Simulation summary

| compound | case | method | remark | transition-state energy for polarization switching, relative to the initial polar state [meV per formula unit] |
|---|---|---|---|---|
| wurtzite-type AlN with calcium substituted on 16.7% and hafnium on 16.7% of the cation sites | (0001) film, -1% biaxial strain, one Al32Ca8Hf8N48 SQS, lowest-barrier unconstrained switching path found, 48 f.u. | GGA-PBEsol | not checked against measurements | 42.6 |
| wurtzite-type AlN with gallium substituted on 16.7% and yttrium on 16.7% of the cation sites | 0 GPa, one Al32Ga8Y8N48 quasirandom supercell, lowest of the unconstrained ferroelectric switching paths found, 48 formula units | HSE06 on r²SCAN+rVV10 geometries | not checked against measurements | 65.6 |